First-principles data

Sb2Te2S (R-3m), Ni dopant on a Sb site; r2SCAN+rVV10 with HSE06 band edges (remark: further charges may be stable); no. of unpaired e⁻ (charge -1): 2
SnCaSr (001) surface (Pnma), outermost layer Sr, subsurface Sn, from the bulk band edges; DFT (r2SCAN); ionization potential (IP): 2.6 eV
alpha-bismuth orthotantalate, interstitial Ta; hybrid DFT (HSE06); (5+/+) level relative to the valence band maximum: 3.06 eV; (5+/+) level's depth below the conduction band minimum: 1.39 eV
WMoSe4 (Cmm2), Se on W's site; r2SCAN+rVV10 with HSE06 band edges (remark: further charges may be stable); acceptor ionization energy (0/-): 0.72 eV; (0/-) level's depth below the conduction band minimum: 0.77 eV; (-/2-) level relative to the valence band maximum: 1.28 eV; (-/2-) level's depth below the conduction band minimum: 0.22 eV
ZnCdS2 (001) surface (P-4m2), outermost layer half a plane of Cd, subsurface S, from the bulk band edges; DFT (r2SCAN); ionization potential (IP): 5.5 eV
SnFe3Ge (10-11) surface (R-3m), outermost layer FeGe, subsurface Sn; DFT (r2SCAN); displacement of surface iron atoms away from the middle of the slab: -0.02 Å; displacement of surface germanium atoms away from the middle of the slab: 0.12 Å
Sr-hardystonite (distrontium zinc disilicate), missing O atom, reduced coordinates (0.36, 0.86, 0.74), position 4e; r2SCAN with HSE06 band edges (remark: further charges may be stable); free-to-bound emission linewidth at room temperature (electron capture in charge state +1): 0.77 eV
SrAlO4B (Pccn), neutral missing B atom, μ_B at the B-rich limit; DFT (r2SCAN); ΔE_f: 8.8 eV
SnCsSe3 (100) surface (P-1), outermost layer Se, subsurface CsSnSe, from the bulk band edges; hybrid DFT (HSE06); EA: 3.8 eV
Mg2K2AsP (P4mm), Co dopant on a Mg site; r2SCAN+rVV10 with HSE06 band edges; no. of unpaired e⁻ (charge 0): 3; no. of unpaired e⁻ (charge -1): 2
alpha-gallium orthophosphate, H interstitial, in the growth regime where the defect forms most readily; r2SCAN with HSE06 band edges; ΔE_f(q = +1) with the Fermi energy at the VBM: -2.18 eV; ΔE_f(q = -1) with the Fermi energy at the VBM: 6.72 eV
monoclinic GeP (C2/m), S on P's site, site 4i at 0.04 0 0.33; r2SCAN+rVV10 with HSE06 band edges (remark: further charges may be stable); (+/-) level relative to the valence band maximum: 0.71 eV; (+/-) level's depth below the conduction band minimum: 0.40 eV
Ba2Ge (Pnma), (001) surface, ending in Ba over Ge; DFT (r2SCAN); electron work function: 1.9 eV
Ga3Sr3Ge2SbO14 (P321), neutral missing Ga atom, μ_Ga at the Ga-rich limit; DFT (r2SCAN); ΔE_f: 9.8 eV
HfTi3O8 (P-1), interstitial O; r2SCAN with HSE06 band edges; (2+/+) level relative to the valence band maximum: 0.63 eV; (2+/+) level's depth below the conduction band minimum: 3.43 eV; (+/0) level relative to the valence band maximum: 1.24 eV; donor ionization energy (+/0): 2.82 eV; (0/2-) level relative to the valence band maximum: 2.11 eV; (0/2-) level's depth below the conduction band minimum: 1.95 eV
SrCaO4 (10-2) surface (C2), outermost layer O, subsurface O and SrCa; DFT (r2SCAN); electron work function: 5.0 eV
M-type gadolinium orthotantalate (010) surface (C2/c), outermost layer 2 O, subsurface Gd, from the bulk band edges; DFT (r2SCAN); ionization potential (IP): 7.7 eV
tetragonal strontium zirconium oxide (I4/mcm), Zr-on-Sr antisite, in the growth regime where the defect forms most readily; r2SCAN with HSE06 band edges (remark: further charges may be stable; The perfect crystal gains by a distortion that a defect or a carrier set off in another calculation, so it is probably unstable at 0 K, and these numbers are for the undistorted form); energy of defect formation with the Fermi level at the gap centre: -1.83 eV
spinel Sc2MnS4 (111) surface, outermost layer half a plane of Sc, subsurface Mn and 3 S, from the bulk band edges; DFT (r2SCAN); EA: 3.6 eV
dicalcium stannate (Imma), Sn-on-Ca antisite, at (0, 0, 0), Wyckoff 4a; r2SCAN with HSE06 band edges (remark: further charges may be stable); no. of unpaired e⁻ (charge +2): 0.00; no. of unpaired e⁻ (charge +1): 1
K3AuO (Pm-3m), (100) surface, ending in half a plane of KAu over K2O; r2SCAN+rVV10; displacement of surface potassium atoms away from the middle of the slab: -0.04 Å; displacement of surface gold atoms away from the middle of the slab: -0.20 Å
indium gallium zinc oxide (P2/m), Zn-on-Ga antisite complexed with a missing O atom, ordered alloy; DFT (r2SCAN); E_b for (Zn_Ga–v_O)^{+} formed from Zn_Ga^{-} + v_O^{2+} (energy released on pairing): 1.17 eV; E_b for (Zn_Ga–v_O)^{-} formed from Zn_Ga^{-} + v_O^{0} (energy released on pairing): 0.25 eV
MgSr2N2 (010) surface (Ibam), outermost layer Sr, subsurface N; DFT (r2SCAN); displacement of surface strontium atoms away from the middle of the slab: -0.04 Å
Zr3SnO8 (I-42m), Sn and Zr on each other's sites, charge: 0; DFT (r2SCAN) (remark: Another defect let the crystal relax to a form that is 2 meV per atom lower, so the crystal is unstable at 0 K); site-exchange energy for two neighboring atoms: 0.12 eV